DFT results

r2SCAN with HSE06 band edges run on KGaH4 (Pnma), Sn on Ga's site, in equilibrium with the phases into which the crystal would decompose (remark: further charges may be stable) finished: formation energy with Fermi level in mid gap = 1.28 eV